Q: What does r²SCAN+D3(BJ) give for a neutral antimony-site vacancy (site 2 of 2) in Sb6Se2Te7 [C2/m] (30-atom simulation cell)?
A: The mean outward shift of the defect site's first shell of neighbours is 0.063 Å and the largest shift of a host atom is 0.345 Å.

Task: estimate the r²SCAN+rVV10 result for a neutral molybdenum-on-sulfur antisite (site 2 of 4) in Nb2WMoS8 [Pmm2] (24-atom simulation cell).
Answer: mean outward shift of the defect site's first shell of neighbours -0.024 Å and largest shift of a host atom 0.168 Å

Task: estimate the DFT-PBE result for a neutral nitrogen-site vacancy (next to 4 Hf and 2 Zr) in HfZrN2 [P4/mmm] (32-atom simulation cell).
Answer: mean outward shift of the defect site's first shell of neighbours 0.011 Å and largest shift of a host atom 0.042 Å

Task: estimate the DFT-PBEsol result for a neutral oxygen-site vacancy (site 4 of 8) in HfGeSi2O8 [Pmm2] (24-atom simulation cell).
Answer: mean outward shift of the defect site's first shell of neighbours 0.064 Å and largest shift of a host atom 0.454 Å

Task: estimate the DFT-r2SCAN result for a neutral germanium-site vacancy (site 1 of 4) in SnGe4STe4 [Cm] (30-atom simulation cell).
Answer: mean outward shift of the defect site's first shell of neighbours 0.053 Å and largest shift of a host atom 0.189 Å

Q: What does DFT-PBE give for a neutral Al vacancy in La2FeAlO6 [R-3] (40-atom cell) (remark: not the ground state)?
A: The mean outward shift of the defect site's first shell of neighbours is 0.210 Å and the largest shift of a host atom is 0.249 Å.

Task: estimate the DFT-r2SCAN result for a neutral silicon-site vacancy (next to 1 Mo, 5 Si and 4 W) in W2MoGeSi5 [Cm] (27-atom simulation cell).
Answer: mean outward shift of the defect site's first shell of neighbours 0.000 Å and largest shift of a host atom 0.125 Å

Task: estimate the r²SCAN+D3(BJ) result for a neutral tellurium-on-selenium antisite (site 3 of 3) in In2Ga2Se3Te [R3m] (32-atom simulation cell).
Answer: mean outward shift of the defect site's first shell of neighbours 0.073 Å and largest shift of a host atom 0.074 Å

Q: What does DFT-PBEsol give for a neutral chlorine-on-nitrogen antisite in ScCu2N2Cl [P-6m2] (24-atom simulation cell)?
A: The mean outward shift of the defect site's first shell of neighbours is 0.265 Å and the largest shift of a host atom is 0.436 Å.

Task: estimate the DFT-PBE result for a neutral oxygen-site vacancy (next to 3 Sc) in Sc2ZnO4 [R3m] (28-atom simulation cell).
Answer: mean outward shift of the defect site's first shell of neighbours -0.032 Å and largest shift of a host atom 0.067 Å

Q: What does DFT-PBEsol give for a neutral Pt vacancy in vacancy-ordered double perovskite Rb2PtCl6 [Fm-3m] (36-atom cell)?
A: The mean outward shift of the defect site's first shell of neighbours is -0.077 Å and the largest shift of a host atom is 0.779 Å.

Q: What does DFT-PBEsol give for a neutral magnesium-site vacancy (site 1 of 2) in Mg2Hg [Pnma] (24-atom simulation cell)?
A: The mean outward shift of the defect site's first shell of neighbours is -0.045 Å and the largest shift of a host atom is 0.223 Å.

Q: What does DFT-r2SCAN give for a neutral arsenic-site vacancy (site 1 of 2) in In4NPAs2 [R3m] (32-atom simulation cell)?
A: The mean outward shift of the defect site's first shell of neighbours is -0.159 Å and the largest shift of a host atom is 0.287 Å.

Q: What does DFT-PBEsol give for a neutral nitrogen-on-carbon antisite in BaNCSCl [P2_1/m] (30-atom simulation cell)?
A: The mean outward shift of the defect site's first shell of neighbours is -0.087 Å and the largest shift of a host atom is 0.175 Å.

Q: What does DFT-r2SCAN give for a neutral hafnium-site vacancy in HfNbAlC [P-3m1] (32-atom simulation cell)?
A: The mean outward shift of the defect site's first shell of neighbours is 0.091 Å and the largest shift of a host atom is 0.091 Å.

Task: estimate the DFT-PBEsol result for a neutral sulfur-site vacancy in CdHgSSe [R3m] (28-atom simulation cell).
Answer: mean outward shift of the defect site's first shell of neighbours -0.337 Å and largest shift of a host atom 0.665 Å